Computed values

compound & case & method & remark & result \\
\hline
thermal ALD of Al₃Ta on Al-terminated Al₃Ta(110) using TaCl₅, AlI₃ and H₂ in sequence & doses: 10 Pa for 2 s then 100 Pa for 10 s then 100 Pa for 10 s, with 5 s purges & a mean-field microkinetic model on RPBE//rev-vdW-DF2 (worse than guessing on published processes) & this model missed its lab check; saturation is unsure, as dense layers rebuild the surface; no growth of Al3Ta; that may be false, as this functional puts deposition too far uphill & net Al deposition per ALD cycle at 100 °C 0.00 atoms/nm²; net Ta deposition per ALD cycle at 100 °C 0.00 atoms/nm²; net Al deposition per ALD cycle at 200 °C 0.00 atoms/nm²; net Ta deposition per ALD cycle at 200 °C 0.00 atoms/nm²; net Al deposition per ALD cycle at 300 °C 0.00 atoms/nm²; net Ta deposition per ALD cycle at 300 °C 0.0060 atoms/nm² \\
thermal ALD of RhAl on Al/Rh-terminated RhAl(110) from Rh(C2H4)2Cp, then Al(CH3)3 & doses: 10 Pa for 2 s then 100 Pa for 10 s, with 5 s purges & a mean-field microkinetic model on rev-vdW-DF2 (worse than guessing on published processes) & this model missed its lab check; the model has no sink for the precursor's carbon, so any that stays limits growth; no growth of RhAl, with solid C favoured; that may be false, as this functional puts deposition too far uphill & net Al deposition per ALD cycle at 100 °C 0.00 atoms/nm²; net Rh deposition per ALD cycle at 100 °C 0.00 atoms/nm² \\